Simulation summary

Crystal; Space group; Case; Theory; Remark; Result
CsKCa2Sb2; P4mm; 300 K; r2SCAN+rVV10; -; "frequency below which phonons contribute 50% of κL 34 cm^-1; frequency below which phonons contribute 90% of κL 188 cm^-1"
antiperovskite Sr3SbN; Pm-3m; -; r2SCAN and r2SCAN+rVV10; -; largest ωLO among the polar modes 361 cm^-1
MnInAlSe4; I-4; at 600 K; r2SCAN+rVV10; -; "cutoff frequency for 50% of the phonon heat transport in 100 nm grains 39 cm^-1; cutoff frequency for 90% of the phonon heat transport in 100 nm grains 80 cm^-1"
wadeite-type K2Si4O9; -; -; DFT (r2SCAN); -; "per-axis rms displacement of K atoms from equilibrium at 298 K 0.116 Å; per-axis rms displacement of Si atoms from equilibrium at 298 K 0.062 Å; per-axis rms displacement of O atoms from equilibrium at 298 K 0.088 Å"
BaZnBe2(BO3)2F2; P-3; at 600 K; DFT (r2SCAN); -; "cubic anharmonic force as a percentage of the harmonic force at classical thermal displacements 19; four-phonon scattering as a percentage of all scattering of heat-carrying phonons 13; 100 × κC/(κP + κC) 21"
AgB4O6F; C2; -; r2SCAN+rVV10; -; "highest phonon frequency ω_max 1550 cm^-1; highest LO phonon frequency at Γ 1548 cm^-1; DOS-weighted average phonon frequency ωav 628 cm^-1; Debye temperature θD from the average phonon frequency 1204 K; widest phononic band gap 114 cm^-1; ZPE 116.8 meV/atom"
CaZrSi2O7; C2; -; DFT (r2SCAN); signs depend on the cell's orientation; "piezoelectric charge coefficient d34 -10.7 pC/N; piezoelectric charge coefficient d36 3.3 pC/N"
Cu2MnGeS4; I-42m; 600 K; DFT (r2SCAN); -; "cubic anharmonic force as a percentage of the harmonic force at classical thermal displacements 30; four-phonon scattering as a percentage of all scattering of heat-carrying phonons 29; 100 × κC/(κP + κC) 8"